DFT results

Mo3MnAl2C2 in P3m1, (11-20) surface, 5.9 Å film / r2SCAN (remark: doubtful) / γ_surf: 2.44 J m-2
NiPd2VGe2 in #115, (0 0 1) surface, 6.6 Å thick film / MACE-MPA-0 (machine-learned potential) / γ_surf: 0.90 J m-2
AgScSrSSe2 in #63 / MS1 / electron effective mass m*: 0.74 m₀
CsSrF3 in Pm-3m, Ba substituting for Sr, 1 in 8 / LDA (remark: doubtful: it includes the strain energy of another functional's geometry) / substitution energy E_sub: 0.95 eV